formula, system, method, nearest-neighbour O_ads–Ir_surf distance [Å]
O atom adsorbed on Ir(211) at a CH2CHCH2 precoverage of 1.8 nm⁻², surface cell area 1.09 nm², rev-vdW-DF2, 1.93